At the HSE06 level, TiCsFrCl6 (space group F-43m) (remark: doubtful: it includes the strain energy of another functional's geometry) shows an energy relative to the composition-weighted average of Fr2TiCl6 and Cs2TiCl6 in their Fm-3m forms of 0.506 meV atom⁻¹.